monoclinic AuAl (P2<sub>1</sub>/m, no. 11), Al monovacancy (VAl), site of multiplicity 2 and symmetry m, lowest such form found, cell with β = 92° | PBEsol + dilute-defect thermodynamics (remark: the same calculation in r2SCAN missed its lab check on diffusion in compounds) | E<sub>f</sub>^eff (300 °C, stoichiometric) 0.91 eV | effective formation energy at 300 °C with 0.2 at.% excess Al 1.39 eV | effective formation energy at 300 °C with 0.2 at.% excess Au 0.43 eV
clean Mo(110) surface, B atom (in BCl2; bonded to 2 Cl, and to 3 Mo of the surface) of the adsorbed product of the step BCl3 → BCl2* + Cl*, coverage 0.89 per nm² | r2SCAN+rVV10 (remark: the product may have lower forms) | minimum B–Cl bond length 1.85 Å | longest B–Cl bond 1.92 Å | shortest adsorbate–surface B–Mo distance 2.20 Å | maximum bond length r<sub>max</sub>(B–Mo_surf) 2.45 Å | vertical offset Δz from the highest non-H atom of the pre-adsorption surface 1.6 Å
amorphous SiO<sub>2</sub> surface with an OH density of 4.1 nm⁻², inhibitor layer of butanethiol (bound by BuSH + OH* → C4H9S* + H2O), 1.45 nm² cell | optB88-vdW//r2SCAN+rVV10 (remark: r2SCAN+rVV10 missed its lab check on layers' densities and losses; one patch of a glass that a learned potential made; the slab has a lower form; this layer may not form) | coverage-dependent reaction energy per added molecule (0 to 0.7 molecules per nm²) 0.06 eV | coverage-dependent reaction energy per added molecule (0.7 to 1.4 molecules per nm²) 0.22 eV | coverage-dependent reaction energy per added molecule (1.4 to 2.1 molecules per nm²) 0.01 eV | coverage-dependent reaction energy per added molecule (2.1 to 2.8 molecules per nm²) 0.09 eV
gas-phase dissociation AlMe3(OH2) → AlMe3 + H2O | CCSD(T)//ωB97X-D3(BJ) (remark: not checked against measurements) | BDE(0 K) 0.66 eV
monoclinic HfO<sub>2</sub>, substitutional Ta on the Hf site (TaHf), charge -1, spin 1, about C1 symmetry, nucleus: Hf with 7 O at 2.04 to 2.26 Å, 3.39 Å from the atom with the most spin | r2SCAN on HSE06 geometries (remark: hardly checked against measurements for such a metal; the isotropic part lacks core polarization) | A<sub>iso</sub>(¹⁷⁷Hf) 4.91 MHz | ¹⁷⁷Hf anisotropic hyperfine parameter b (A∥ = a + 2b) -0.14 MHz
In–Lu pair (neutral atoms, isolated), lowest electronic state found, head-on collision, by centre-of-mass energy | scalar-relativistic CCSD(T) (remark: not checked against measurements) | apsis of the collision at 1 eV 2.224 Å | apsis of the collision at 3 eV 2.076 Å | apsis of the collision at 10 eV 1.815 Å | apsis of the collision at 30 eV 1.533 Å | apsis of the collision at 100 eV 1.225 Å
ruthenium (0001) surface, bare before adsorption, with 5.3 × 10¹⁴ Br atoms/cm² adsorbed, removal of one surface atom as RuBr3(g), 0.76 nm² cell | RPBE//r2SCAN+rVV10 (remark: not checked against measurements; an upper bound) | removal energy at the easiest site found, with any ligands taken from the surface 7.49 eV
a shorted capacitor of wurtzite Al0.67Sc0.33N (0001) between Ti-ended TiN(111) electrodes, 8 cation planes thick, ordered alloy with zigzag chains of the rarer cation, rock-salt TiN strained to fit the film, abrupt single-domain model, with 1/3 N removed for each outermost cation at its top interface, polarized away from the top interface | RPBE on r2SCAN+rVV10 geometries (remark: not checked against measurements; the electrode is strained by up to 5.6%) | top-interface n-type SBH change from its stoichiometric value -0.28 eV
clean Si(001)-2×1 with one Ge atom at the nearest top-layer site of the same type, not bonded to the site, reaction AsH3(g) → AsH2* + H* (dissociative adsorption) at the two atoms of one dimer (bare Si and bare Si), 2.36 nm² cell | transition-state theory on rev-vdW-DF2//r2SCAN+rVV10 (remark: r2SCAN+rVV10 missed its lab check on barriers) | log10 of the rate in s⁻¹ per unoccupied site for gas-phase reactant at 1 Torr crossing the barrier at 400 °C 4.1 | log10 of the rate in s⁻¹ per unoccupied site for gas-phase reactant at 1 Torr crossing the barrier at 600 °C 3.7 | log10 of the rate in s⁻¹ per unoccupied site for gas-phase reactant at 1 Torr crossing the barrier at 800 °C 3.6 | log10 of the rate in s⁻¹ per unoccupied site for gas-phase reactant at 1 Torr crossing the barrier at 1000 °C 3.5 | log₁₀ of the first-order rate constant for reaction from the adsorbed state, in s⁻¹, at 400 °C 9.0 | log₁₀ of the first-order rate constant for reaction from the adsorbed state, in s⁻¹, at 600 °C 9.8
(11-20) slab in vacuum with 10 cation layers cleaved from bulk wurtzite ZnO (space group P6_3mc), at +2% biaxial strain, bare | r2SCAN+rVV10 (remark: not checked against measurements) | separation of cation layers 1 and 2 (layer 1 outermost, mean of the two faces) 1.274 Å | separation of cation layers 2 and 3 (layer 1 outermost, mean of the two faces) 1.663 Å | separation of cation layers 3 and 4 (layer 1 outermost, mean of the two faces) 1.543 Å | separation of cation layers 4 and 5 (layer 1 outermost, mean of the two faces) 1.598 Å | separation of cation layers 5 and 6 (layer 1 outermost, mean of the two faces) 1.566 Å
AlN(0001) with 75% of the top-layer Al atoms terminated by NH<sub>2</sub> and 25% by NH<sub>3</sub>, etch step *Al + *NH2 + HF(g) → *Al-F + NH3(g) (HF turning NH2 into NH3), 1.00 nm² cell | r2SCAN+rVV10 (remark: the polar slab has an unscreened field) | Al–F distance of the newly created bond at the product geometry 1.72 Å
one Cd atom on free-standing pristine monolayer 1H-WS2 | HSE06+rVV10 on r2SCAN+rVV10 geometries (remark: not checked against measurements) | ΔE‡ for passage through the sheet, relative to the landing site 8.41 eV